{"compound": "isolated Cu adatom on two pseudomorphic Zn layers grown on Cu(111)", "method": "transition-state theory on r2SCAN+rVV10", "remark": "not checked against measurements; the adatom is metastable, as it's lower once it enters or rearranges the surface; the added element's arrangement is assumed; only a scale, as the barrier is under 3 kT", "surface-diffusion hop rate per path, lowest-barrier direction, 25 °C [s⁻¹]": 5.7e+11, "surface-diffusion hop rate per path, lowest-barrier direction, 100 °C [s⁻¹]": 7.6e+11, "surface-diffusion hop rate per path, lowest-barrier direction, 250 °C [s⁻¹]": 1e+12, "surface-diffusion hop rate per path, lowest-barrier direction, 400 °C [s⁻¹]": 1.3e+12}
{"compound": "single Cu adatom on the Ta(110) surface alloy with 25 at.% Pb in the outermost layer", "method": "transition-state theory on r2SCAN+rVV10", "remark": "not checked against measurements; the added element's arrangement is assumed", "surface-diffusion hop rate per path, lowest-barrier direction, 25 °C [s⁻¹]": 0.0048, "surface-diffusion hop rate per path, lowest-barrier direction, 100 °C [s⁻¹]": 4.5, "surface-diffusion hop rate per path, lowest-barrier direction, 250 °C [s⁻¹]": 11000, "surface-diffusion hop rate per path, lowest-barrier direction, 400 °C [s⁻¹]": 800000}
{"compound": "a single Ir adatom on fcc Co(111)", "method": "transition-state theory on RPBE", "remark": "the same calculation in r2SCAN+rVV10 missed its lab check on barriers", "surface-diffusion hop rate per path, lowest-barrier direction, 25 °C [s⁻¹]": 4.7e+09, "surface-diffusion hop rate per path, lowest-barrier direction, 100 °C [s⁻¹]": 1.6e+10, "surface-diffusion hop rate per path, lowest-barrier direction, 250 °C [s⁻¹]": 6.2e+10}
{"compound": "single Mo adatom on the W(110) surface alloy with 25 at.% Si in the outermost layer", "method": "transition-state theory on RPBE with r2SCAN+rVV10's prefactor", "remark": "not checked against measurements; the added element's arrangement is assumed", "surface-diffusion hop rate per path, lowest-barrier direction, 25 °C [s⁻¹]": 5.6e-07, "surface-diffusion hop rate per path, lowest-barrier direction, 100 °C [s⁻¹]": 0.0035, "surface-diffusion hop rate per path, lowest-barrier direction, 250 °C [s⁻¹]": 76, "surface-diffusion hop rate per path, lowest-barrier direction, 400 °C [s⁻¹]": 19000}
{"compound": "single Au adatom on bare α-quartz SiO2(0001), closed by siloxane bridges", "method": "transition-state theory on rev-vdW-DF2", "remark": "the same calculation in r2SCAN+rVV10 missed its lab check on barriers; the prefactor is assumed, and may be tenfold off; only a scale, as the barrier is under 3 kT", "surface-diffusion hop rate per path, lowest-barrier direction, 25 °C [s⁻¹]": 2e+12, "surface-diffusion hop rate per path, lowest-barrier direction, 100 °C [s⁻¹]": 3.2e+12, "surface-diffusion hop rate per path, lowest-barrier direction, 250 °C [s⁻¹]": 5.7e+12, "surface-diffusion hop rate per path, lowest-barrier direction, 400 °C [s⁻¹]": 8.5e+12}
{"compound": "N/β-Mo2N(001) (single adatom, clean surface)", "method": "transition-state theory on r2SCAN+rVV10 with rev-vdW-DF2's prefactor", "remark": "this method missed its lab check on barriers; the slab's magnetism may be an artefact", "surface-diffusion hop rate per path, lowest-barrier direction, 25 °C [s⁻¹]": 1.2e-07, "surface-diffusion hop rate per path, lowest-barrier direction, 100 °C [s⁻¹]": 0.0013, "surface-diffusion hop rate per path, lowest-barrier direction, 250 °C [s⁻¹]": 47, "surface-diffusion hop rate per path, lowest-barrier direction, 400 °C [s⁻¹]": 16000}
{"compound": "Cu adatom on Ti(0001)", "method": "transition-state theory on RPBE with PBEsol's prefactor", "remark": "the same calculation in r2SCAN+rVV10 missed its lab check on barriers; only a scale, as the barrier is under 3 kT", "surface-diffusion hop rate per path, lowest-barrier direction, 25 °C [s⁻¹]": 8.7e+11, "surface-diffusion hop rate per path, lowest-barrier direction, 100 °C [s⁻¹]": 1e+12, "surface-diffusion hop rate per path, lowest-barrier direction, 250 °C [s⁻¹]": 1.3e+12, "surface-diffusion hop rate per path, lowest-barrier direction, 400 °C [s⁻¹]": 1.5e+12}
{"compound": "Ir adatom on Ag(111)", "method": "transition-state theory on PBEsol with r2SCAN+rVV10's prefactor", "remark": "the same calculation in r2SCAN+rVV10 missed its lab check on barriers; only a scale, as the barrier is under 3 kT", "surface-diffusion hop rate per path, lowest-barrier direction, 25 °C [s⁻¹]": 1.1e+12, "surface-diffusion hop rate per path, lowest-barrier direction, 100 °C [s⁻¹]": 1.2e+12, "surface-diffusion hop rate per path, lowest-barrier direction, 250 °C [s⁻¹]": 1.3e+12, "surface-diffusion hop rate per path, lowest-barrier direction, 400 °C [s⁻¹]": 1.4e+12}
{"compound": "a single Co adatom on Ir(100)", "method": "transition-state theory on RPBE with r2SCAN+rVV10's prefactor", "remark": "the same calculation in r2SCAN+rVV10 missed its lab check on barriers", "surface-diffusion hop rate per path, lowest-barrier direction, 25 °C [s⁻¹]": 0.034, "surface-diffusion hop rate per path, lowest-barrier direction, 100 °C [s⁻¹]": 24, "surface-diffusion hop rate per path, lowest-barrier direction, 250 °C [s⁻¹]": 43000, "surface-diffusion hop rate per path, lowest-barrier direction, 400 °C [s⁻¹]": 2.7e+06}
{"compound": "isolated Ru adatom on a pseudomorphic W monolayer on Mo(110)", "method": "transition-state theory on r2SCAN+rVV10", "remark": "not checked against measurements; the added element's arrangement is assumed", "surface-diffusion hop rate per path, lowest-barrier direction, 25 °C [s⁻¹]": 0.0053, "surface-diffusion hop rate per path, lowest-barrier direction, 100 °C [s⁻¹]": 4.4, "surface-diffusion hop rate per path, lowest-barrier direction, 250 °C [s⁻¹]": 9400, "surface-diffusion hop rate per path, lowest-barrier direction, 400 °C [s⁻¹]": 660000}
{"compound": "a single S adatom on Ru(0001)", "method": "transition-state theory on r2SCAN+rVV10", "remark": "this method missed its lab check on barriers; the program warned about an electronic state", "surface-diffusion hop rate per path, lowest-barrier direction, 25 °C [s⁻¹]": 17000, "surface-diffusion hop rate per path, lowest-barrier direction, 100 °C [s⁻¹]": 880000, "surface-diffusion hop rate per path, lowest-barrier direction, 250 °C [s⁻¹]": 8e+07, "surface-diffusion hop rate per path, lowest-barrier direction, 400 °C [s⁻¹]": 9.9e+08}
{"compound": "a single Mg adatom on graphene", "method": "transition-state theory on r2SCAN+rVV10", "remark": "this method missed its lab check on barriers; the prefactor is assumed, and may be tenfold off; only a scale, as the barrier is under 3 kT", "surface-diffusion hop rate per path, lowest-barrier direction, 25 °C [s⁻¹]": 5.7e+12, "surface-diffusion hop rate per path, lowest-barrier direction, 100 °C [s⁻¹]": 7.3e+12, "surface-diffusion hop rate per path, lowest-barrier direction, 250 °C [s⁻¹]": 1e+13, "surface-diffusion hop rate per path, lowest-barrier direction, 400 °C [s⁻¹]": 1.4e+13}